First-principles data

We ran transition-state theory on RPBE//r2SCAN+rVV10 on the ligand transfer F* + AlF(CH3)2 → CH3* + AlF2(CH3), which hands CH3 to a top Si atom (originally bonded to 3 O and 1 F) on α-cristobalite SiO₂(101), θ(F) = 4.9 nm⁻² (A = 1.63 nm² per surface cell) (remark: r2SCAN+rVV10 missed its lab check on barriers; a higher saddle may lie on the way) and found that its log10 of the gas-surface reaction rate per open site in s⁻¹ at 1 Torr and 150 °C, gas phase as the initial state is -13.8, its log10 of the gas-surface reaction rate per open site in s⁻¹ at 1 Torr and 250 °C, gas phase as the initial state is -11.2 and its log10 of the gas-surface reaction rate per open site in s⁻¹ at 1 Torr and 350 °C, gas phase as the initial state is -9.5.